DFT results

C13H18Cl2FeN4O (P1) was studied in r2SCAN+rVV10, where its elastic shear modulus equals 5.7 GPa, its Young's modulus equals 15.3 GPa, its Poisson ratio (ν) equals 0.33, its density ρ equals 1.59 g/cm³, its B equals 14.5 GPa and its A^U equals 1.7.

La2Co3Si5 (Ibam) was studied in DFT-r2SCAN, where its elastic shear modulus equals 72.5 GPa, its Young's modulus equals 183 GPa, its Poisson ratio (ν) equals 0.26, its density ρ equals 6.12 g/cm³, its B equals 126 GPa and its A^U equals 0.39.

Within DFT-r2SCAN, CdZnSeS (P3m1) is found to have an elastic shear modulus of 21.6 GPa, a Young's modulus of 57.9 GPa, a Poisson ratio (ν) of 0.34, a density ρ of 4.99 g/cm³, a B of 61.8 GPa and an A^U of 0.31.

PdAu6Ga (I4/mmm) was studied in DFT-r2SCAN, where its elastic shear modulus equals 26.2 GPa, its Young's modulus equals 74.2 GPa, its Poisson ratio (ν) equals 0.42, its density ρ equals 16.7 g/cm³, its B equals 148 GPa and its A^U equals 1.4.

Within DFT-r2SCAN, Ba3Cu2Au4 (C2/m) is found to have an elastic shear modulus of 20.6 GPa, a Young's modulus of 54.4 GPa, a Poisson ratio (ν) of 0.32, a density ρ of 9.02 g/cm³, a B of 48.2 GPa and an A^U of 0.22.

Within r2SCAN+rVV10, C3H2AgN3O2 (P21/c) is found to have an elastic shear modulus of 10.4 GPa, a Young's modulus of 28.3 GPa, a Poisson ratio (ν) of 0.36, a density ρ of 3.02 g/cm³, a B of 27.6 GPa and an A^U of 8.8.

Within DFT-r2SCAN, Zr4AgZn3 (P4/mmm) is found to have an elastic shear modulus of 24.9 GPa, a Young's modulus of 69.7 GPa, a Poisson ratio (ν) of 0.40, a density ρ of 7.36 g/cm³, a B of 113 GPa and an A^U of 6.2.

Within r2SCAN+U, Mg31NiO32 (Pm-3m) is found to have an elastic shear modulus of 134 GPa, a Young's modulus of 318 GPa, a Poisson ratio (ν) of 0.18, a density ρ of 3.70 g/cm³, a B of 168 GPa and an A^U of 0.15.

Within DFT-r2SCAN, LaTa3O9 (Pnma) is found to have an elastic shear modulus of 104 GPa, a Young's modulus of 263 GPa, a Poisson ratio (ν) of 0.27, a density ρ of 8.65 g/cm³, a B of 186 GPa and an A^U of 0.53.

CaZnSbF (P4/nmm) was studied in DFT-r2SCAN, where its elastic shear modulus equals 20.9 GPa, its Young's modulus equals 55.8 GPa, its Poisson ratio (ν) equals 0.33, its density ρ equals 5.13 g/cm³, its B equals 55.6 GPa and its A^U equals 1.8.

Within DFT-r2SCAN, HfZn11Al (C2/m) is found to have an elastic shear modulus of 62.7 GPa, a Young's modulus of 157 GPa, a Poisson ratio (ν) of 0.25, a density ρ of 8.07 g/cm³, a B of 106 GPa and an A^U of 0.21.

Ca(H2PO2)2 (C2/c) was studied in r2SCAN+rVV10, where its elastic shear modulus equals 9.2 GPa, its Young's modulus equals 24.2 GPa, its Poisson ratio (ν) equals 0.31, its density ρ equals 2.10 g/cm³, its B equals 19.7 GPa and its A^U equals 1.8. Experiment gives it a density of 2.02 g/cm³ (monoclinic).

Ta2Ni3Ir3 (Pmmm) was studied in DFT-r2SCAN, where its elastic shear modulus equals 144 GPa, its Young's modulus equals 371 GPa, its Poisson ratio (ν) equals 0.29, its density ρ equals 17.1 g/cm³, its B equals 289 GPa and its A^U equals 0.34.

ScAg3Zn8 (P3m1) was studied in DFT-r2SCAN, where its elastic shear modulus equals 35.2 GPa, its Young's modulus equals 94.3 GPa, its Poisson ratio (ν) equals 0.34, its density ρ equals 8.00 g/cm³, its B equals 96.6 GPa and its A^U equals 0.89.

Within DFT-r2SCAN, MgRhAu2 (P4/mmm) is found to have an elastic shear modulus of 54.4 GPa, a Young's modulus of 146 GPa, a Poisson ratio (ν) of 0.34, a density ρ of 13.5 g/cm³, a B of 150 GPa and an A^U of 0.96.

InGaS3 (P61) was studied in DFT-r2SCAN, where its elastic shear modulus equals 18.8 GPa, its Young's modulus equals 47.2 GPa, its Poisson ratio (ν) equals 0.26, its density ρ equals 3.89 g/cm³, its B equals 32.1 GPa and its A^U equals 0.27.